DFT results

r²SCAN+rVV10 run on lead tin telluride PbSnTe2, thin (110)-oriented layer, about 10 Å thick ({100} on the underlying cubic axes), with Pt for the outermost Sn finished: workfunction = 4.78 eV
DFT (PBE) run on Pd2Pt2Se4Te3S, free-standing 2D crystal (remark: doubtful) finished: conduction band minimum below the vacuum level = 3.84 eV